Q: What does DFT-r2SCAN give for 119Sn Mössbauer spectroscopy of tetragonal Ba2Mg3AuSn4 (space group P-4m2, No. 115)?
A: The average Mössbauer isomer shift (IS) referenced to CaSnO3 or SnO2 is 2.06 mm/s.

Task: estimate the DFT-r2SCAN result for 119Sn Mössbauer spectroscopy of orthorhombic Ba3Al2Sn3 (space group Cmcm, No. 63).
Answer: average Mössbauer isomer shift (IS) referenced to CaSnO3 or SnO2 2.01 mm/s

Task: estimate the DFT-r2SCAN result for the 119Sn Mössbauer spectrum of Y2Rh2Sn3 (space group C2/m).
Answer: average Mössbauer isomer shift (IS) referenced to CaSnO3 or SnO2 1.70 mm/s

Task: estimate the DFT-r2SCAN result for 119Sn Mössbauer spectroscopy of tetragonal SrNi4Sn6 (space group I-42m, No. 121).
Answer: average Mössbauer isomer shift (IS) referenced to CaSnO3 or SnO2 2.03 mm/s

Task: estimate the DFT-r2SCAN result for 119Sn Mössbauer spectroscopy of orthorhombic La2ScNiIr2Sn3 (space group Amm2, No. 38).
Answer: average Mössbauer isomer shift (IS) referenced to CaSnO3 or SnO2 1.78 mm/s

Task: estimate the DFT-r2SCAN result for 119Sn Mössbauer spectroscopy of tetragonal Sr2Ir4GaSn3 (space group P-4m2, No. 115).
Answer: average Mössbauer isomer shift (IS) referenced to CaSnO3 or SnO2 1.56 mm/s

Q: What does DFT-r2SCAN give for 119Sn Mössbauer spectroscopy of hexagonal TiCo6Sn6 (space group P6/mmm, No. 191)?
A: The average Mössbauer isomer shift (IS) referenced to CaSnO3 or SnO2 is 1.65 mm/s.

Task: estimate the DFT-r2SCAN result for 119Sn Mössbauer spectroscopy of orthorhombic ScSn5 (space group Cmmm, No. 65).
Answer: average Mössbauer isomer shift (IS) referenced to CaSnO3 or SnO2 2.64 mm/s